Q: What does hybrid DFT (HSE06) give for Ga2Al3PAs4 (space group Imm2)?
A: The calculated minimum vertical band gap is 2.076 eV.

Q: What does DFT-PBEsol give for silver aluminium diselenide (space group Pna2₁, #33)?
A: The calculated minimum vertical band gap is 1.217 eV.
Experimentally, AgAlSe2 (chalcopyrite, I-42d) has a band gap of 2.55 eV.

Q: What does HSE06+D3(BJ) give for C2N2S (space group Pbca) (+3% biaxial strain in the (100) plane, other dimensions held)?
A: The CBM effective mass is 1.70 m_0.

Task: estimate the HSE06+D3(BJ) result for TiTa2VS8 (space group P2/m).
Answer: magnetic moment per atom 0.16 μB/atom

Task: estimate the hybrid DFT (HSE06) result for GaAuPdBa (space group R3m, #160).
Answer: softest optical mode frequency at q = 0 (negative if unstable) 54.99 cm⁻¹

Task: estimate the hybrid DFT (HSE06) result for IrPb (space group Cmcm).
Answer: D(E) averaged from about 0.4 eV below to about 0.4 eV above EF 0.334 states/eV per atom, polycrystalline shear modulus in the Voigt-Reuss-Hill approximation 51.52 GPa, Hill-averaged Young's modulus 138.8 GPa, Poisson's ratio (Hill) 0.347, speed of sound (longitudinal, polycrystalline) 3.701 km s⁻¹ and shear sound speed (polycrystalline) 1.792 km s⁻¹

Task: estimate the DFT (r2SCAN) result for AlGa₂B₂P₅ (space group R3m, #160) (R3m order with 14% unlike pairs).
Answer: lattice constant a 3.604 angstrom, cell length c 44.76 angstrom, crystal density 3.393 g/cm3 and nearest-neighbor distance averaged over all atoms 2.137 angstrom

Q: What does rVV10 give for silicon tetrahydride (space group I4̄3m, #217) (-2.4% biaxial strain in the (111) plane) (remark: doubtful)?
A: The directionally averaged hole effective mass (harmonic mean) is 1.188 m_0.

Q: What does HSE12s give for Al5Sb4As (space group R-3m)?
A: The D(E) averaged from about 0.2 eV below to about 0.2 eV above EF is 0.378 states/eV per atom.

Q: What does DFT (r2SCAN) give for TaBaNO₂ (space group Imma, #74)?
A: The E_f is -2.68 eV/atom.

Task: estimate the PET-OMat-S (machine-learned potential) result for CrCu3 (space group Pmmn) (remark: not the ground state).
Answer: K0 115 GPa

Task: estimate the PET-OMat-S (machine-learned potential) result for Al₆NiCoPt₂ (space group Pm, #6) (+1.5% biaxial strain in the (001) plane).
Answer: strain-induced change in total energy 5.116 meV atom⁻¹ and average in-plane stress (tensile positive) 3.554 GPa

Task: estimate the EAM (force field) result for CuAu (space group Pm3̄m, #221) (+2.4% biaxial strain in the (001) plane, other dimensions held).
Answer: strain-induced change in total energy 21.70 meV atom⁻¹ and average in-plane stress (tensile positive) 9.120 GPa

Q: What does r²SCAN+rVV10 give for H₄NiO₂F₂ (space group C2/m, #12)?
A: The V/N is 7.7 Å^3/atom.

Task: estimate the HISS result for CS2 (space group P42/mnm) (at 6 GPa).
Answer: CBM effective mass 0.63 m_0

Task: estimate the HSE03 result for TiSTe (space group P3m1, #156) (+3.6% biaxial strain in the (0001) plane, other dimensions held) (remark: doubtful: the gap is so narrow that the bands may be crossed or inverted).
Answer: calculated band-gap energy 0.12 eV

Q: What does DFT (r2SCAN) give for Al₂Co₃ (space group R3̄m, #166)?
A: The D(E) averaged from about 0.2 eV below to about 0.2 eV above EF is 0.571 states/eV per atom, the degree of spin polarisation around EF is -34.66 % and the largest on-site spin moment is 1.261 Bohr magnetons.

Task: estimate the r²SCANh result for SrSiOSe₂ (space group P2₁2₁2₁, #19).
Answer: calculated minimum vertical band gap 4.482 eV

Q: What does DFT (r2SCAN) give for Cd4HgTe2Se3 (space group Cm) (-1.5% biaxial strain in the (100) plane) (remark: doubtful: the gap is so narrow that the bands may be crossed or inverted)?
A: The calculated band-gap energy is 0.13 eV.

Task: estimate the HSE06+BSE result for BaSP2O8 (space group C2/m).
Answer: lowest direct exciton binding energy 0.709 eV, EX (lowest bright state) 3.297 eV and refractive index at 589 nm including excitonic effects 2.068

Q: What does PET-OMat-S (machine-learned potential) give for Fe₂CrScC (space group P4/mmm, #123) (remark: without LO-TO splitting)?
A: The ω_max(Γ) is 658 cm⁻¹.

Task: estimate the hybrid DFT (HSE06) result for ScGaAlN3 (space group P3m1) (+3.6% shear strain between [0001] and [11-20]).
Answer: calculated band-gap energy 2.45 eV

Q: What does DFT (LDA) give for Al₅NiCoTi₄ (space group Pm, #6)?
A: The D(E) averaged from about 0.4 eV below to about 0.4 eV above EF is 0.630 states/eV per atom.

Q: What does WC give for chalcopyrite CdGeAs2 (space group I-42d)?
A: The V/N is 25.6 Å^3/atom.

Q: What does hybrid DFT (HSE06) give for SnCdAg₂STe₃ (space group Cc, #9)?
A: The E_f is -0.34 eV/atom.

Q: What does TPSSh give for HgMgTe₂ (space group Pmn2₁, #31) (+1.5% uniaxial strain along [010], other dimensions held)?
A: The calculated band-gap energy is 1.22 eV.

Q: What does DFT (LDA) give for VKCs₂F₆ (space group Fm3̄m, #225)?
A: The D(E) averaged from about 0.2 eV below to about 0.2 eV above EF is 0.822 states/eV per atom, the degree of spin polarisation around EF is 100 % and the largest on-site spin moment is 1.813 Bohr magnetons.

Task: estimate the EAM (force field) result for α-elemental iron (-1.6% uniaxial strain along [111]).
Answer: strain-induced change in total energy 2.679 meV atom⁻¹ and uniaxial stress σ (positive in tension) -4.588 GPa

Task: estimate the DFT (r2SCAN) result for GeNbF6 (space group Fm-3m) (remark: doubtful: the average over energy may be far from the value at the Fermi level itself, and can even change the other way).
Answer: D(E) averaged from about 0.2 eV below to about 0.2 eV above EF 1.809 states/eV per atom

Q: What does hybrid DFT (HSE06) give for PtPdTm₂P₂ (space group P4̄m2, #115)?
A: The magnetic moment per atom is 0.67 μB/atom.

Task: estimate the DFT (LDA) result for Ni₅Ba₆O₁₅ (space group R32, #155).
Answer: magnetic moment per atom 0.08 μB/atom

Task: estimate the PET-OMat-S (machine-learned potential) result for InHfTi2N4 (space group P2/m).
Answer: polycrystalline shear modulus in the Voigt-Reuss-Hill approximation 115.6 GPa, Hill-averaged Young's modulus 294.6 GPa, Poisson's ratio (Hill) 0.274, speed of sound (longitudinal, polycrystalline) 6.659 km s⁻¹, shear sound speed (polycrystalline) 3.714 km s⁻¹ and Debye temperature ΘD from the average sound velocity 553.2 K